wurtzite zinc(II) oxide, pair made of a S-for-O substitution and the Zn vacancy, charge 0, Cs symmetry, local vibrational mode: the highest of 4 found about its light atoms, mainly a stretch of O-S | r2SCAN (remark: its lab check passed, but had no case like this; may lie within the host's longitudinal optical band) | harmonic isotope shift for ³²S → ³⁴S at the S atom of the defect -3.6 1/cm
gaseous RhClBr, name: bromochlororhodium | binary-encounter-Bethe (BEB) theory on G0W0 levels//ωB97X-D3(BJ) (remark: not checked against measurements) | electron-impact total ionization cross section (TICS) at 12 eV 0.514 Å² | electron-impact total ionization cross section (TICS) at 15 eV 2.60 Å² | electron-impact total ionization cross section (TICS) at 20 eV 5.81 Å² | electron-impact total ionization cross section (TICS) at 30 eV 9.77 Å² | electron-impact total ionization cross section (TICS) at 50 eV 12.7 Å² | electron-impact total ionization cross section (TICS) at 70 eV 13.2 Å²